Simulation summary

Q: What does DFT-r2SCAN give for the interface between crystalline Ir3Ru and amorphous alumina, with 7 interfacial O atoms per nm² (remark: a learned potential made the glass)?
A: The Φ_m of the separated electrode is 6.362 eV and the unrelaxed interfacial separation energy per unit area is 1.421 J m-2.

Q: What does DFT-r2SCAN give for crystalline Ta3TiN4 on amorphous Al2O3 (remark: a learned potential made the glass)?
A: The Φ_m of the separated electrode is 4.987 eV and the unrelaxed interfacial separation energy per unit area is 0.972 J m-2.

Task: estimate the DFT-r2SCAN result for the interface between crystalline Nb3Pt and amorphous zirconia, with 7 interfacial O atoms per nm² (remark: a learned potential made the glass).
Answer: Φ_m of the separated electrode 4.545 eV and unrelaxed interfacial separation energy per unit area 2.974 J m-2

Q: What does DFT-r2SCAN give for the interface between LaTi and amorphous hafnium silicate (remark: a learned potential made the glass)?
A: The Φ_m of the separated electrode is 2.675 eV and the unrelaxed interfacial separation energy per unit area is 2.864 J m-2.

Q: What does DFT-r2SCAN give for crystalline Al3Ta on amorphous ZrO2 with 7 O/nm² between them (remark: a learned potential made the glass)?
A: The Φ_m of the separated electrode is 4.390 eV and the unrelaxed interfacial separation energy per unit area is 2.651 J m-2.

Task: estimate the DFT-r2SCAN result for the interface between crystalline Zr3Ta and amorphous hafnium oxide, with 2 interfacial O atoms per nm² (remark: a learned potential made the glass).
Answer: Φ_m of the separated electrode 3.964 eV and unrelaxed interfacial separation energy per unit area 4.038 J m-2

Task: estimate the DFT-r2SCAN result for the interface between Pt3W and amorphous hafnium oxide (remark: a learned potential made the glass).
Answer: Φ_m of the separated electrode 4.972 eV and unrelaxed interfacial separation energy per unit area 1.855 J m-2

Task: estimate the DFT-r2SCAN result for the interface between crystalline Ta3Lu and amorphous zirconia (remark: a learned potential made the glass).
Answer: Φ_m of the separated electrode 4.000 eV and unrelaxed interfacial separation energy per unit area 4.277 J m-2

Q: What does DFT-r2SCAN give for crystalline IrNi on amorphous HfO2 (remark: a learned potential made the glass)?
A: The Φ_m of the separated electrode is 5.342 eV and the unrelaxed interfacial separation energy per unit area is 1.514 J m-2.

Task: estimate the DFT-r2SCAN result for crystalline WAlC2 on amorphous ZrO2 with 4.5 O/nm² between them (remark: a learned potential made the glass).
Answer: Φ_m of the separated electrode 5.275 eV

Q: What does DFT-r2SCAN give for the interface between Mo3Ba and amorphous zirconia (remark: a learned potential made the glass)?
A: The Φ_m of the separated electrode is 2.670 eV and the unrelaxed interfacial separation energy per unit area is 2.533 J m-2.

Q: What does DFT-r2SCAN give for the interface between V3W and amorphous hafnium oxide (remark: a learned potential made the glass)?
A: The Φ_m of the separated electrode is 3.898 eV and the unrelaxed interfacial separation energy per unit area is 3.482 J m-2.

Q: What does DFT-r2SCAN give for the interface between Zr3Ni and amorphous alumina (remark: a learned potential made the glass)?
A: The Φ_m of the separated electrode is 3.398 eV and the unrelaxed interfacial separation energy per unit area is 3.572 J m-2.

Q: What does DFT-r2SCAN give for SrTi on amorphous HfO2 (remark: a learned potential made the glass)?
A: The Φ_m of the separated electrode is 2.782 eV and the unrelaxed interfacial separation energy per unit area is 2.944 J m-2.

Task: estimate the DFT-r2SCAN result for the interface between Ir3Cd and amorphous alumina (remark: a learned potential made the glass).
Answer: Φ_m of the separated electrode 4.187 eV and unrelaxed interfacial separation energy per unit area 1.161 J m-2

Q: What does DFT-r2SCAN give for BePt on amorphous ZrO2 (remark: a learned potential made the glass)?
A: The Φ_m of the separated electrode is 4.269 eV and the unrelaxed interfacial separation energy per unit area is 2.634 J m-2.

Task: estimate the DFT-r2SCAN result for largely disordered AlPb on amorphous HfSiO4 (remark: a learned potential made the glass).
Answer: Φ_m of the separated electrode 3.943 eV and unrelaxed interfacial separation energy per unit area 0.785 J m-2

Q: What does DFT-r2SCAN give for crystalline Zr3HfN4 on amorphous HfO2 (remark: a learned potential made the glass)?
A: The Φ_m of the separated electrode is 2.256 eV and the unrelaxed interfacial separation energy per unit area is 2.208 J m-2.

Q: What does DFT-r2SCAN give for the interface between Rh3Hf and amorphous zirconia (remark: a learned potential made the glass)?
A: The Φ_m of the separated electrode is 4.196 eV and the unrelaxed interfacial separation energy per unit area is 2.839 J m-2.

Q: What does DFT-r2SCAN give for the interface between crystalline NbAlN2 and amorphous hafnium oxide (remark: a learned potential made the glass)?
A: The Φ_m of the separated electrode is 3.852 eV and the unrelaxed interfacial separation energy per unit area is 3.293 J m-2.

Task: estimate the DFT-r2SCAN result for the interface between Ni3Hf and amorphous hafnium oxide (remark: a learned potential made the glass).
Answer: Φ_m of the separated electrode 3.964 eV and unrelaxed interfacial separation energy per unit area 2.757 J m-2

Q: What does DFT-r2SCAN give for the interface between Pt3Tc and amorphous alumina (remark: a learned potential made the glass)?
A: The Φ_m of the separated electrode is 5.051 eV and the unrelaxed interfacial separation energy per unit area is 1.635 J m-2.

Q: What does DFT-r2SCAN give for the interface between crystalline MoTi and amorphous hafnium silicate, with 7 interfacial O atoms per nm² (remark: a learned potential made the glass)?
A: The Φ_m of the separated electrode is 4.760 eV and the unrelaxed interfacial separation energy per unit area is 1.847 J m-2.

Task: estimate the DFT-r2SCAN result for the interface between crystalline TiW and amorphous hafnium oxide (remark: a learned potential made the glass).
Answer: Φ_m of the separated electrode 4.524 eV and unrelaxed interfacial separation energy per unit area 4.008 J m-2

Task: estimate the DFT-r2SCAN result for the interface between crystalline CdSc and amorphous hafnium oxide (remark: a learned potential made the glass).
Answer: Φ_m of the separated electrode 3.316 eV and unrelaxed interfacial separation energy per unit area 3.290 J m-2

Task: estimate the DFT-r2SCAN result for crystalline W3Ru on amorphous ZrO2 with 2 O/nm² between them (remark: a learned potential made the glass).
Answer: Φ_m of the separated electrode 5.112 eV and unrelaxed interfacial separation energy per unit area 3.810 J m-2

Task: estimate the DFT-r2SCAN result for the interface between crystalline W3TaN4 and amorphous alumina (remark: a learned potential made the glass).
Answer: Φ_m of the separated electrode 5.058 eV and unrelaxed interfacial separation energy per unit area 1.256 J m-2

Q: What does DFT-r2SCAN give for crystalline Hf3VC4 on amorphous HfO2 with 7 O/nm² between them (remark: a learned potential made the glass)?
A: The Φ_m of the separated electrode is 5.174 eV.

Q: What does DFT-r2SCAN give for the interface between crystalline Ta3Ir and amorphous alumina, with 2 interfacial O atoms per nm² (remark: a learned potential made the glass)?
A: The Φ_m of the separated electrode is 4.643 eV and the unrelaxed interfacial separation energy per unit area is 2.538 J m-2.

Task: estimate the DFT-r2SCAN result for crystalline Ta3Pb on amorphous Al2O3 with 7 O/nm² between them (remark: a learned potential made the glass).
Answer: Φ_m of the separated electrode 4.524 eV and unrelaxed interfacial separation energy per unit area 1.762 J m-2

Q: What does DFT-r2SCAN give for the interface between crystalline HfWN2 and amorphous zirconia, with 2 interfacial O atoms per nm² (remark: a learned potential made the glass)?
A: The Φ_m of the separated electrode is 4.911 eV and the unrelaxed interfacial separation energy per unit area is 4.459 J m-2.

Task: estimate the DFT-r2SCAN result for the interface between Ti3V and amorphous hafnium oxide (remark: a learned potential made the glass).
Answer: Φ_m of the separated electrode 3.641 eV and unrelaxed interfacial separation energy per unit area 4.257 J m-2